Calculated properties

[Meep, on r2SCAN with the gap of HSE06] monoclinic MgAu₂O₄ in #14: extinction ratio of the wire grid at 193 nm = 21.8 dB, transmission of the wire grid at 193 nm = 28 %
[Meep, on r2SCAN+rVV10 with the gap of HSE06] triclinic Sb₂O₂BrF in #2: extinction ratio of the wire grid at 193 nm = 35.4 dB, transmission of the wire grid at 193 nm = 28 %
[Meep, on r2SCAN with the gap of HSE06] orthorhombic Na₂AgPS₄ in #31, gap: HSE06, wavelength: 193, period: 100, width: 30, height: 150: extinction ratio of the wire grid at 193 nm = 47.7 dB, transmission of the wire grid at 193 nm = 27 %
[an index that was given by hand] YIrH6 in R-3m, gap: HSE06, wavelength: 193, period: 100, width: 30, height: 150 (remark: with an index that was given by hand): extinction ratio of the wire grid at 193 nm = 47.8 dB, transmission of the wire grid at 193 nm = 27 %, real part of the film's complex refractive index at 193 nm = 2.22, film extinction coefficient at 193 nm = 1.22